[optB86b-vdW] AlB3Sb3As [Cm] (remark: doubtful: it includes the strain energy of another functional's geometry): mixing energy relative to AlB3As4 and AlB3Sb4 in the Cm structure = 13.81 meV/atom